Simulation summary

r2SCAN on HSE06 geometries predicts that the Ba-vacancy pair (Ba_Hf–V_O) in m-hafnium(IV) oxide (charge -1, spin 1/2, on the O site with 3 Hf at a mean 2.08 Å, about C1 symmetry, nucleus: O with 4 Hf at 2.17 to 2.27 Å, 2.19 Å from the atom with the most spin) (remark: in a test radical the isotropic part was over 25% off the all-electron value) has a Fermi contact hyperfine coupling a_iso of ¹⁷O of -30.2 MHz and an anisotropic part b of the ¹⁷O hyperfine interaction (A∥ = a_iso + 2b) of -6.41 MHz.

RPBE//rev-vdW-DF2 gives the reaction MoCp(CO)2(NO)* → MoCp(CO)2* + NO* on Mo(110) precovered with 9.1 CO per nm² (1.75 nm² cell) (remark: an adsorbed state may be short-lived; the barrier may be too high, as the path starts above the reactants' lowest state; the saddle has no imaginary mode on a rigid slab; a lower path, on which other bonds change too, may exist) an energy barrier for the surface reaction from the adsorbed initial state of 1.89 eV.

PBEsol ΔSCF on r2SCAN+rVV10 geometries gives a C atom (bonded to 3 H and N; one of 4 alike) of intact adsorbed Hf(NEtMe)4 on OH- and H-passivated Si(100)-2×1 (one of each per dimer, OH lining one side of the row and H the other) (adsorbed at an areal density of 0.42/nm²) (remark: not checked against measurements; the surface is metastable, as it has a lower form; at best metastable, as a reacted form is lower) a C 1s CLS referenced to C bonded to 3 H and N in free Hf(NMeEt)4, average of 4 like atoms of -1.04 eV.

RPBE ΔSCF on r2SCAN+rVV10 geometries predicts that a Si atom (in Cl3Si; bonded to 3 Cl, and to 3 Co of the surface) of the adsorbed product of the step SiCl4 → SiCl3* + Cl* on clean (0001) surface of cobalt (adsorbed at an areal density of 1.19/nm²) (remark: its lab check passed, but had no case like this; the product may have lower forms) has a Si 2p3/2 core-level binding energy relative to E_F (calibrated against one experimental peak) of 101.27 eV.

HISS gives fluorine substituting for oxygen in amorphous indium gallium zinc oxide (In:Ga:Zn = 2:1:3) (O site, d(O–Zn) = 1.98, 2.02 Å and d(O–In) = 2.07, 2.23 Å in the pristine structure) (remark: a learned potential made the glass; not checked against measurements; one site in one model) a Fermi level, counted upwards from the conduction band minimum, at which the ion takes two electrons and parts into a neutral O vacancy and a distant ion (charge +1) of 0.03 eV.

r2SCAN on r2SCAN+rVV10 geometries gives a surface Si atom (bonded to H, Si and Ge, and to O of the adsorbate; level with the adsorbate-free surface's top heavy atom) beside reacted tBuOH (split into C4H9O (on Si) and H (on Ge)) on Si0.5Ge0.5(100)-(2×1), with one H on each dimer atom (coverage 0.82 per nm²) (remark: one random arrangement of the alloy; other products may be lower) a Bader charge on Si in the ground state of 1.63 e and a Bader charge on core-ionised Si, counting the hole's positive charge of 0.76 e.

r2SCAN predicts that an NbOI2-type monolayer of TaOClBr (Cl above, Br below) (structure relaxed starting from a polar configuration) (remark: not checked against measurements; it has no polar well) has a valence band edge E_v relative to the vacuum above the top surface of -6.020 eV and an energy of the conduction band bottom with the top-side vacuum level set to zero of -4.845 eV.

TASK on r2SCAN+rVV10 geometries gives an MFM capacitor at V = 0 (film: Pca21 HfO2 (001), both electrodes: W (110)) (8 cation planes thick, bcc W strained to fit the film, abrupt single-domain model, polarization counted from cubic fluorite, with 1/2 O added for each outermost cation at its top interface, polarized away from the top interface) (remark: not checked against measurements) a top-interface CBO shift from the stoichiometric-interface value of 0.19 eV.

PBEsol ΔSCF on r2SCAN geometries gives In on the As site (In_As) in CuAu-I ordered InGaAs2 (In and Ga in alternate (001) planes (the real alloy is mostly random), charge +2, atom: Ga with 3 As at 2.43 to 2.49 Å and 1 In at 2.57 Å, 2.6 Å from the defect) (remark: such values missed their lab check, which had only other elements; the ground state's spin is unsure; one k-point can split like atoms by about 0.3 eV; less sure, as charge may have moved towards the hole) a ΔE_B(Ga 2p) relative to the perfect crystal of -0.05 eV.

RPBE//rev-vdW-DF2 gives the reaction 2 Ni(EtCp)2(g) + 3 [Al(CH3)2Cl]2(g) + 5/2 H2(g) → Ni2Al3(s) + 3 Al(CH3)Cl2(g) + 4 cyclo[C(CHCH3)CHCHCHCH](g) + 9 CH4(g) (remark: this method missed its lab check, putting depositions too far uphill) a reaction energy without zero-point or thermal corrections of -3.83 eV, a reaction Gibbs energy at 200 °C with all gaseous species at partial pressures of 1 bar of -9.26 eV, a reaction Gibbs energy at 300 °C with all gaseous species at partial pressures of 1 bar of -10.37 eV and a reaction Gibbs energy at 400 °C with all gaseous species at partial pressures of 1 bar of -11.46 eV.

harmonic transition-state theory on r2SCAN+rVV10//rev-vdW-DF2 gives the dissociation of adsorbed HCOOH into adsorbed HCOO and H on Ir(211) at an EtCp precoverage of 1.6 nm⁻² (surface cell area 1.82 nm²) (remark: the same calculation in rev-vdW-DF2 missed its lab check on clean surfaces' barriers) a log10 of the forward rate constant in s⁻¹ at 200 °C of 13.0, a log10 of the forward rate constant in s⁻¹ at 300 °C of 13.0, a log10 of the forward rate constant in s⁻¹ at 400 °C of 13.1 and a log10 of the reverse reaction rate per site in s⁻¹ at unit coverages and 300 °C of 0.8.

PBEsol on r2SCAN geometries gives Zn migration by the vacancy mechanism in Ru2Al3 (I4/mmm) (on Al's site, paired with a vacancy of Al) (remark: not checked against measurements; an upper bound; activation energies built on it missed their lab check) an E_m in the (001) plane of 0.81 eV, an upper bound on the migration barrier for three-dimensional diffusion of 3.08 eV and an energy of the highest solute–vacancy exchange transition state above the lowest-energy solute–vacancy pair of 0.44 eV.